Computed values

crystal & symmetry & case & functional & result \\
\hline
defect chalcopyrite CdGa2Te4 & I-4 & +3.6% biaxial strain in the (001) plane & DFT-HSE06 & calculated smallest direct gap 1.920 eV \\
Ti2HfBa3O9 & #65 & uniaxially strained by -2% along [100] & DFT-PBE & lattice constant a 5.659 Å; lattice constant b 17.39 Å; lattice constant c 4.131 Å; density 6.784 g/cm³; mean distance to the nearest neighbour 2.170 Å; shortest distance from Hf to its first shell of neighbours 2.065 Å \\
Ag3Pd & #187 & - & WC & volume 16.2 Å³ per atom \\
NbTaO5 & #6 & uniaxially strained by +2% along [001] & PET-OMat-S (machine-learned potential) & volume 14.3 Å³ per atom \\